First-principles data

At the TASK on r2SCAN geometries level, InGaZnO4 (R3m) with W on 11.1% of the Zn sites (1.4×10²¹ cm⁻³) (crystal with Ga and Zn in separate layers, periodic array of neutral dopants, at the undoped r2SCAN lattice, site symmetry m, no spin-orbit coupling) (remark: not checked against measurements) shows an rms electron–impurity matrix element times supercell volume at momentum transfer 0.73 Å⁻¹, 1.51 eV from the band edge of 16 eV Å³.